PBEsol gives ErOs2 (Fd-3m) a net spin moment of 0.95 μB/atom. In the lab, ErOs2 (MgZn2 type, P63/mmc) shows a saturation moment per atom of 1.8 μB (0 K). BEEF-vdW predicts that Fe4Pd4Ni5 (I4/m) has a net spin moment of 1.24 μB/atom.